DFT results

rev-vdW-DF2 predicts that ordered Ga0.875Al0.125Te0.375Se0.625 in P3m1, trigonal (biaxially strained by -1.5% in the (0001) plane) has a volume of 26.5 Å³ per atom.
r2SCAN gives AsBGaSb in Pmm2, orthorhombic a density of 5.597 g/cm³, a mean distance to the nearest neighbour of 2.294 Å, a lattice constant a of 3.811 Å, a lattice constant b of 3.854 Å, a lattice constant c of 5.600 Å and a mean distance from the Sb site to its 4 nearest neighbours of 2.439 Å.
PBEsol gives the Nb-Mn-Ru-Ga compound NbMnRuGa in F-43m, cubic (biaxially strained by -1.5% in the (001) plane) an orbital moment of the most magnetic element of 0.038 μB, an energy relative to the unstrained cell of 6.017 meV/atom and a mean in-plane stress, positive in tension of -4.629 GPa.
PBEsol gives the Ti-Sn compound Ti2Sn in P6_3/mmc, hexagonal a formation energy of -0.41 eV per atom.
PBEsol predicts that ordered Mg0.25Cd0.5Zn0.25Te in R3m, rhombohedral (ordering with R3m symmetry, 30% of pairs unlike) has a volume of 32.4 Å³ per atom.
r2SCAN gives ordered Hf0.5Zr0.5B in P4/mmm, tetragonal a formation energy of -0.46 eV per atom.
PBEsol gives IrPt2PdSi4 (iridium platinum palladium silicide) in Pm, monoclinic (biaxially strained by +2% in the (010) plane) a volume of 14.8 Å³ per atom.
Stillinger-Weber (force field) gives ordered Cd0.5Hg0.5Se0.25Te0.75 in P3m1, trigonal (remark: without LO-TO splitting) a highest zone-center phonon of 204 cm⁻¹.
HSE06+D3(BJ) gives B2NP in Pmma, orthorhombic a calculated band gap of 0.73 eV.
GFN1-xTB (tight binding) predicts that AsB3P2 in P3m1, trigonal has an electron effective mass of 0.46 electron masses.
PBEsol+SOC gives the Cr-Pt-Al compound Cr3Pt12Al in P4/mmm, tetragonal a density of states within about 0.4 eV of the Fermi level of 0.961 states/eV per atom, a largest spin moment on one atom of 2.644 μB and a largest orbital moment on one atom, in size of 0.149 μB.
PBEsol predicts that O3SSr in P2_1/m, monoclinic has a formation energy of -2.31 eV per atom. Experiment gives O3SSr (phase not stated) a formation enthalpy of -1177 kJ/mol (298 K).
r2SCAN predicts that B3Bi3InP in Pmm2, orthorhombic has a volume of 21.3 Å³ per atom.
LDA gives ZrSn3Se8 (zirconium tin selenide) in P-3m1, trigonal (shear strain of +3.38% between the [11-20] and [0001] directions) a calculated band gap of 0.17 eV.
HSE06 predicts that β-tridymite O2Si (shear strain of +2.25% between the [11-20] and [0001] directions) has a mean distance to the nearest neighbour of 1.600 Å, a shortest distance from O to its first shell of neighbours of 1.598 Å and a longest distance from O to its first shell of neighbours of 1.605 Å.
HSE06+D3(BJ) predicts that VBr3 (vanadium bromide) in C2/m, monoclinic (FM state) has a largest spin moment on one atom of 1.908 μB.